Computed values

With rev-vdW-DF2, we obtain for the reaction Ru(hfac)2* → Ru(CF3C(O)CC(CF3)O)(hfac)* + H* on Ru(0001) (hfac: hexafluoroacetylacetonate) (remark: this method missed its lab check) an activation energy from the adsorbed reactant of 1.32 eV.